DFT results

- amorphous InGaZnO₄ quenched at 270 K/ps, O atom (bonded to 1 In, 1 Ga and 2 Zn; 3.76 Å from the defect) at an O vacancy (charge +2; the missing O was bonded to 2 In and 1 Zn; nearest metals Zn at 2.0 Å, In at 2.5 Å, In at 2.6 Å, Zn at 2.8 Å and Zn at 3.0 Å): LAK on r2SCAN geometries (remark: such values missed their lab check; a learned potential made the glass; includes a lasting rearrangement of the glass; the sign means little, as η is near 1) quadrupole coupling C_Q of ¹⁷O -3.04 MHz